Calculated properties

r2SCAN+U and HSE06 gives Zr9VO20 (P1) a wavenumber of the most intense infrared band of 456 cm⁻¹, an integrated intensity of the strongest infrared absorption band of 8408 km/mol, a total infrared intensity of 36983 km/mol and a maximum polar-mode LO frequency ωLO of 783 cm⁻¹.
DFT-r2SCAN gives Nb2Sr6O11 (P1) a wavenumber of the most intense infrared band of 582 cm⁻¹, an integrated intensity of the strongest infrared absorption band of 1352 km/mol, a total infrared intensity of 16649 km/mol and a maximum polar-mode LO frequency ωLO of 784 cm⁻¹.
DFT-r2SCAN gives lanthanum yttrium oxide (LaYO3) (P21/m) a wavenumber of the most intense infrared band of 332 cm⁻¹, an integrated intensity of the strongest infrared absorption band of 889 km/mol, a total infrared intensity of 4000 km/mol and a maximum polar-mode LO frequency ωLO of 610 cm⁻¹.
DFT-r2SCAN predicts that Lu2Si2O7 (P43212) has a wavenumber of the most intense infrared band of 828 cm⁻¹, an integrated intensity of the strongest infrared absorption band of 1905 km/mol, a total infrared intensity of 8733 km/mol and a maximum polar-mode LO frequency ωLO of 1084 cm⁻¹.
DFT-r2SCAN predicts that Y2MgPtO6 (P21/c) has a wavenumber of the most intense infrared band of 467 cm⁻¹, an integrated intensity of the strongest infrared absorption band of 931 km/mol, a total infrared intensity of 7091 km/mol and a maximum polar-mode LO frequency ωLO of 699 cm⁻¹.
r2SCAN+rVV10 and r2SCAN gives NbO2I (Pnma) a wavenumber of the most intense infrared band of 627 cm⁻¹, an integrated intensity of the strongest infrared absorption band of 2706 km/mol, a total infrared intensity of 5527 km/mol and a maximum polar-mode LO frequency ωLO of 849 cm⁻¹.
DFT-r2SCAN predicts that TaTiLaO6 (Pna21) has a wavenumber of the most intense infrared band of 178 cm⁻¹, an integrated intensity of the strongest infrared absorption band of 2132 km/mol, a total infrared intensity of 15309 km/mol and a maximum polar-mode LO frequency ωLO of 853 cm⁻¹.
r2SCAN+rVV10 and r2SCAN predicts that Ta3SBr7 (Cm) has a wavenumber of the most intense infrared band of 175 cm⁻¹, an integrated intensity of the strongest infrared absorption band of 150 km/mol, a total infrared intensity of 590 km/mol and a maximum polar-mode LO frequency ωLO of 424 cm⁻¹.
r2SCAN+U and HSE06 gives Ni2ZnAgF8 (C2/m) a wavenumber of the most intense infrared band of 402 cm⁻¹, an integrated intensity of the strongest infrared absorption band of 706 km/mol, a total infrared intensity of 2729 km/mol and a maximum polar-mode LO frequency ωLO of 566 cm⁻¹.
DFT-r2SCAN predicts that Ti2ZrPb3O9 (Cm) has a wavenumber of the most intense infrared band of 208 cm⁻¹, an integrated intensity of the strongest infrared absorption band of 3430 km/mol, a total infrared intensity of 22590 km/mol and a maximum polar-mode LO frequency ωLO of 821 cm⁻¹.
r2SCAN+rVV10 and r2SCAN gives Cd3HgS4 (P-43m) a wavenumber of the most intense infrared band of 218 cm⁻¹, an integrated intensity of the strongest infrared absorption band of 2323 km/mol, a total infrared intensity of 2452 km/mol and a maximum polar-mode LO frequency ωLO of 289 cm⁻¹.
DFT-r2SCAN predicts that Ge2TeS (P21/m) has a wavenumber of the most intense infrared band of 110 cm⁻¹, an integrated intensity of the strongest infrared absorption band of 1202 km/mol, a total infrared intensity of 3163 km/mol and a maximum polar-mode LO frequency ωLO of 301 cm⁻¹.